Rb4LiMn3F12 [Im-3m] was studied in r2SCAN+U, where its shortest Mn–F distance equals 2.00 Å, its shortest Li–F distance equals 2.17 Å and its shortest Rb–F distance equals 2.95 Å. C15H14N2O3 [Cc] was studied in r2SCAN+rVV10, where its shortest H–O distance equals 1.00 Å, its shortest C–H distance equals 1.08 Å, its shortest C–O distance equals 1.24 Å, its first-neighbor distance r(N–N) equals 1.26 Å and its first-neighbor distance r(C–C) equals 1.38 Å. Rb4Au2O [I4/mmm] was studied in r2SCAN, where its shortest Rb–O distance equals 2.68 Å and its shortest Rb–Au distance equals 3.52 Å. Within r2SCAN, V9Mn4Ru11 [Cmmm] is found to have a shortest V–Ru distance of 2.49 Å and a shortest V–Mn distance of 2.57 Å. FeGa(BO3)2 [R-3] was studied in r2SCAN+U, where its shortest B–O distance equals 1.38 Å, its shortest Ga–O distance equals 1.99 Å and its shortest Fe–O distance equals 2.04 Å. Within r2SCAN+U, Na2LiCeI6 [R3] is found to have a shortest Li–I distance of 2.99 Å, a shortest Ce–I distance of 3.14 Å and a shortest Na–I distance of 3.15 Å. Ca2Ge [Fm-3m] was studied in r2SCAN, where its shortest Ca–Ge distance equals 3.11 Å. Within r2SCAN+U, Cr2V4O13 [P2_1/c] is found to have a shortest V–O distance of 1.65 Å and a shortest Cr–O distance of 1.93 Å. La3Ag4Sn4 [Immm] was studied in r2SCAN, where its shortest Ag–Sn distance equals 2.79 Å, its shortest La–Sn distance equals 3.30 Å and its shortest La–Ag distance equals 3.36 Å. Zr3MnGa3Ge2 [P-62m] was studied in r2SCAN, where its shortest Mn–Ga distance equals 2.53 Å, its shortest Ga–Ge distance equals 2.63 Å and its shortest Zr–Mn distance equals 2.65 Å. Sr2Ni8P [Amm2] was studied in r2SCAN, where its shortest Ni–P distance equals 2.22 Å, its first-neighbor distance r(Ni–Ni) equals 2.40 Å and its shortest Sr–Ni distance equals 2.89 Å. In5Sn2Bi [Pbam] was studied in r2SCAN, where its shortest In–Sn distance equals 2.94 Å and its shortest In–Bi distance equals 3.11 Å. K2Po (dipotassium polonide) [Fm-3m] was studied in r2SCAN+rVV10, where its shortest K–Po distance equals 3.59 Å. Within r2SCAN, Mg2Pd4SnBi [R-3m] is found to have a shortest Pd–Sn distance of 2.71 Å, a shortest Mg–Pd distance of 2.74 Å and a shortest Pd–Bi distance of 2.88 Å. BaIrSi [Cmce] was studied in r2SCAN, where its shortest Ir–Si distance equals 2.27 Å and its shortest Ba–Ir distance equals 3.50 Å. MgGaSi [Pnma] was studied in r2SCAN, where its shortest Ga–Si distance equals 2.51 Å and its shortest Mg–Si distance equals 2.79 Å.